DFT results

When monoclinic HfO2 (P21/c) containing W substituents at 12.5% of cation sites, with charge neutrality kept by cation vacancies at 6.25% of cation sites (relaxed lattice parameters and positions (zero stress), one Hf26W4O64 SQS, no configurational averaging) is calculated with hybrid DFT (HSE06) (remark: not checked against measurements), the theoretical energy gap (counting any defect levels) is 4.3 eV. When anatase TiO2 with 2 In for Ti and 2 interstitial Li in 8 formula units (lowest arrangement found, stress-free, space group P1) is calculated with HSE06 on r2SCAN+rVV10 geometries (remark: not checked against measurements), the theoretical energy gap is 3.8 eV. We ran HSE06 on r2SCAN+rVV10 geometries on Zn:Hf0.5Zr0.5O2 in the antipolar Pbca phase, 9.38 cation% Zn, with compensating V_O on 4.69% of O sites (relaxed lattice parameters and positions (zero stress), one Zr15Hf14Zn3O61 SQS, no configurational averaging) (remark: not checked against measurements) and found that its theoretical energy gap (counting any defect levels) is 5.2 eV. When w-MgSe with a 180° domain wall on (31-40) (at +3% biaxial strain transverse to the polar axis, IDB* domain wall, kink-to-kink distance 3½ cells, step carried by the kinks already present) is calculated with r2SCAN+rVV10 (remark: not checked against measurements; small changes of the gap are unreliable), the theoretical energy gap (of a single domain, on the supercell's k-mesh) is 3.0 eV, the theoretical energy gap (with the walls, on the supercell's k-mesh) is 2.9 eV, the VBM shift relative to a single domain is 0.04 eV and the conduction band offset relative to a single domain is 0.00 eV. We ran hybrid DFT (HSE06) on wurtzite Ga0.75Sc0.25N with B on 8.33% of the cation sites (stress-free, one quasi-random Ga32Sc12B4N48 cell) (remark: this method missed its lab check) and found that its theoretical energy gap (counting any defect levels) is 3.1 eV. When Pca2_1 HfO2:(Al,Sc) with 3.12% Al and 3.12% Sc on the cation sublattice and 1.56% charge-compensating V_O on the O sublattice (relaxed lattice parameters and positions (zero stress), one Hf30AlScO63 SQS, no configurational averaging) is calculated with HSE06 on r2SCAN+rVV10 geometries (remark: not checked against measurements), the theoretical energy gap (counting any defect levels) is 5.4 eV. When a MoSSe/WSe2 heterobilayer with AbA CaC stacking (MoSSe on top, Se-Mo-S from bottom to top) (atomic planes listed from the bottom, A/B/C for anions, layers strained to share one in-plane unit cell) is calculated with optB86b-vdW (remark: not checked against measurements), the theoretical energy gap is 1.3 eV. When wurtzite AlN with Be on 16.7% of the cation sites and Hf on 16.7% of the cation sites (stress-free, one quasi-random Al32Be8Hf8N48 cell) is calculated with hybrid DFT (HSE06) (remark: this method missed its lab check), the theoretical energy gap (counting any defect levels) is 3.7 eV. When 4H hexagonal NdLuO3 (stress-free, space group P1) is calculated with HSE06 on r2SCAN+rVV10 geometries (remark: not checked against measurements; the 4H hexagonal cell is probably only metastable; the 4H hexagonal cell is partly reconstructed; the 4H hexagonal cell's phonons weren't tested; 4f levels left out), the theoretical energy gap is 5.6 eV. We ran DFT (LDA) on Mn:ZrO2 in the antipolar Pbca phase, 3.12 cation% Mn, with compensating V_O on 1.56% of O sites (relaxed lattice parameters and positions (zero stress), one Zr31MnO63 SQS, no configurational averaging) (remark: not checked against measurements) and found that its theoretical energy gap (counting any defect levels) is 1.2 eV. When polar orthorhombic (Pca21) Hf0.5Zr0.5O2 with uncompensated vacancies on 1.56% of the O sites ((001) film at -2% biaxial strain, one quasi-random Hf16Zr16O63 cell) is calculated with HSE06 on r2SCAN+rVV10 geometries (remark: not checked against measurements), the theoretical energy gap (counting any defect levels) is 2.5 eV. We ran HSE06 on r2SCAN+rVV10 geometries on Pca2₁ ZrO2 ((111)-oriented layer strained biaxially by +2%, whole-crystal polarization flip by way of the tetragonal polymorph) and found that its theoretical energy gap (at the transition state) is 5.8 eV.